| compound | case | theory | remark | gain of s electrons in the atom's sphere (relative to the same atom without the defect) |
|---|---|---|---|---|
| amorphous InGaZnO4 | Ga atom (with a share of the trapped electrons; neighbours O at 1.93, 1.94 and 2.05 Å; nearest metal Zn at 2.70 Å; 1.95 Å from the defect) at an O vacancy holding one H (charge -1; as H on metal; the missing O was bonded to 1 In, 2 Ga and 1 Zn; nearest metals Ga at 2.0 Å, Zn at 2.0 Å, Ga at 2.2 Å, In at 2.4 Å and Zn at 3.3 Å) | r²SCAN | a learned potential made the glass; it may ionize in a larger cell; metals trap two of the electrons, and in HSE06 such forms are almost never as stable as charge +1 | 0.19 |